BEEF-vdW predicts that Sc9Al3O2 [P-3m1] has a theoretical band gap of 0.00 eV.
r2SCAN+SOC gives Ti3Sn [Pm-3m] (+1.6% biaxial strain in the (001) plane) a mean Fermi velocity of 1.827 10⁵ m/s, an energy relative to the unstrained cell of 2.550 meV/atom and a mean in-plane stress, positive in tension of 1.198 GPa.
HSE06 gives Au5Sn [P2/m] (remark: doubtful) an elastic Debye temperature of 116.0 K.
LDA predicts that krypton [Fm-3m] (remark: doubtful) has a hole mass (harmonic mean over directions) of 1.359 m_e.
SevenNet-0 (machine-learned potential) predicts that Sc3VRu4 [R-3m] has a volume of 15.6 Å³/atom.
r²SCAN gives CaYPd5AsP [P4mm] a volume of 17.3 Å³/atom.
LDA predicts that Bi2FeScO6 [P4/mmm] has a spin polarisation near the Fermi level of -81.68 %.
vdW-DF2 gives Mg2NiGaO6 [R3] a density of states within about 0.2 eV of the Fermi level of 0.556 states/eV per atom, a spin polarisation near the Fermi level of -77.74 % and a largest spin moment on one atom of 0.194 μB.
PBEsol predicts that SrLiTeF [P4/nmm] has a volume of 21.4 Å³/atom.
mBEEF predicts that Ba4W2SO7 [C2/m] (remark: doubtful: it includes the strain energy of another functional's geometry) has a formation energy of -2.35 eV/atom.
SevenNet-0 (machine-learned potential) predicts that NiAs-type chromium monosulfide (same cell size and shape as TiS) has a shear modulus (Hill average) of 16.05 GPa, a Young's modulus (Hill average) of 26.74 GPa, an elastic constant C11 of 27.92 GPa, an elastic constant C12 of -22.79 GPa, an elastic constant C13 of 1.88 GPa and an elastic constant C33 of 79.44 GPa.
GFN1-xTB (tight binding) predicts that a nanosheet of W2MoS6 has a theoretical band gap of 1.72 eV.
MS0 predicts that Ga2As2Se3Te3 [P2/m] (+0.5% [010] uniaxial strain) has a theoretical band gap of 0.00 eV.
r²SCAN gives La4GeP2Se [Cmmm] a volume of 28.9 Å³/atom.
CAM-B3LYP predicts that ZnInPSe [R3m] has a theoretical smallest direct gap of 4.276 eV.
LDA predicts that BaSnO2 [Pmmn] (remark: doubtful: it includes the strain energy of another functional's geometry) has a formation energy of -2.13 eV/atom.
PBEsol gives NiCo6Pt [P-6m2] (remark: without LO-TO splitting) a highest zone-center phonon frequency of 287 cm-1.
rev-vdW-DF2 gives Cs2PoI6 [Fm-3m] (+4.5% biaxial strain parallel to (110)) an energy relative to the unstrained cell of 12.73 meV/atom and a mean in-plane stress, positive in tension of 0.904 GPa.
HSE06 gives Y2Ru6Al3B [P-6m2] (remark: doubtful: it relaxed to a cell whose proportions differ from the given one's by over 8%) a density of states within about 0.4 eV of the Fermi level of 0.533 states/eV per atom.
r²SCAN gives Hf3Zr2N4 [C2/m] (P = 2.5 GPa) a lattice constant a of 10.56 Å, a lattice constant b of 3.188 Å, a lattice constant c of 7.897 Å, a density of 11.07 g/cm³, a mean distance to the nearest neighbour of 2.219 Å and a shortest distance from Hf to its first shell of neighbours of 2.202 Å.
PBEsol predicts that La2YBiO4Te2 [Amm2] (remark: doubtful: the result may have an error that comes from the set-up or the analysis) has a mean electron effective mass of 1.22 m_e.
PBEsol predicts that hafnium(IV) nitride [C2/m] has a formation energy of -1.74 eV/atom.
SOGGA gives TlRhCrO6 [P312] a net magnetic moment of 0.00 μB/atom.
HSE06 predicts that a nanosheet of zirconium diselenide (same cell size and shape as ZrS2) has an ionization energy of 5.84 eV.
r²SCAN predicts that LaFeO3 [Imma] (-1.6% biaxial strain in the (001) plane) has a longest distance from La to its first shell of neighbours of 3.278 Å and a strain normal to the (001) plane of 1.008 %.
HSE06 predicts that NiPtBi3 [P21/m] (-1.5% [001] uniaxial strain) has a volume of 23.2 Å³/atom.
optB86b-vdW predicts that Ca2FeO3Br [P4/nmm] (remark: not the ground state) has a density of states within about 0.4 eV of the Fermi level of 0.400 states/eV per atom, a spin polarisation near the Fermi level of -70.07 % and a largest spin moment on one atom of 3.439 μB.
rev-vdW-DF2 gives Sn2HfF8 [C2/m] (-1.5% biaxial strain parallel to (001)) a lattice constant a of 10.07 Å, a lattice constant b of 7.508 Å, a lattice constant c of 5.156 Å, a density of 5.069 g/cm³, a mean distance to the nearest neighbour of 2.063 Å and a shortest distance from Hf to its first shell of neighbours of 1.997 Å.
WC gives ZnY2Pd3 [P4/mmm] (+2% biaxial strain parallel to (001)) (remark: doubtful: the k-mesh, or the interpolation on it, may be too coarse) a density of states within about 0.2 eV of the Fermi level of 0.514 states/eV per atom.
SG4 predicts that Nb7Sn [I4/mmm] (+2.4% biaxial strain parallel to (110)) has a density of states within about 0.2 eV of the Fermi level of 1.223 states/eV per atom.
PBEsol predicts that Mg2CdS2Te [Cmc21] (ε_biax = +4.5% in the (001) plane, all other strains zero) has an energy relative to the unstrained cell of 33.63 meV/atom and a mean in-plane stress, positive in tension of 4.276 GPa.
HSE06 predicts that Sc4Po3Te [Pm-3m] has a Poisson's ratio (Hill average) of 0.359, a longitudinal speed of sound in a polycrystal of 3.513 km/s, a transverse speed of sound in a polycrystal of 1.649 km/s and an elastic Debye temperature of 184.4 K.